First-principles data

tetragonal SrMg2PtIn [I4mm] was studied in WC, where its electronic DOS in a window of about ±0.2 eV centered on the Fermi energy equals 0.536 states/eV per atom.
Within HSE06, Mg5S4Te [R3m] is found to have a calculated energy gap of 2.11 eV.
RbCdIrIBr3Cl2 [P1] was studied in r²SCAN, where its average electron effective mass equals 1.76 mₑ.
Within MACE-MPA-0 (machine-learned potential), Ba2AuP [Fm-3m] (+1.5% biaxial strain in the (111) plane) is found to have a cell volume per atom of 31.9 Å^3/atom.